Simulation summary

1. Si dangling bond (backed by three O) near the interface of nitrided SiO2 on Si0.75Ge0.25(110) strained to Si, 6.1 Å from interface 1 on the amorphous SiO<sub>2</sub> side: hybrid DFT (HSE06) (remark: one site in one model; this method missed its lab check) defect transition level (+1/0) above E<sub>V</sub> of Si<sub>0.75</sub>Ge<sub>0.25</sub> 0.09 eV, distance below the Si<sub>0.75</sub>Ge<sub>0.25</sub> CBM of the Fermi level at which charge states +1 and 0 have equal formation energy 0.80 eV, defect level (+1/0) above E<sub>V</sub> of a-SiO<sub>2</sub> 3.94 eV, energy from the +1/0 transition level up to the amorphous SiO<sub>2</sub> CBM 3.54 eV
2. a Si vacancy with added 3 H near the interface of HfO2/SiO2 on Si0.75Ge0.25(001) strained to Si, 3.1 Å into the Si0.75Ge0.25 from interface 1, the upper (001) face of Si0.75Ge0.25 against SiO2: HISS (remark: one site in one model; the same calculation in HSE06 missed its lab check) defect transition level (+1/0) above E<sub>V</sub> of Si<sub>0.75</sub>Ge<sub>0.25</sub> 0.07 eV, defect transition level (0/-1) above E<sub>V</sub> of Si<sub>0.75</sub>Ge<sub>0.25</sub> 0.98 eV
3. V_Si near the fully strained Si<sub>0.75</sub>Ge<sub>0.25</sub>/Si(001) heterointerface, 3.4 Å from the interface 1 plane, in Si<sub>0.75</sub>Ge<sub>0.25</sub>, coordinated to 4 Si: HISS (remark: one site in one model; a metastable level in HSE06; a nearby site is lower; a lower state of another sort isn't counted; the same calculation in HSE06 missed its lab check) defect transition level (0/-1) above E<sub>V</sub> of Si<sub>0.75</sub>Ge<sub>0.25</sub> 0.80 eV, defect transition level (-1/-2) above E<sub>V</sub> of Si<sub>0.75</sub>Ge<sub>0.25</sub> 0.43 eV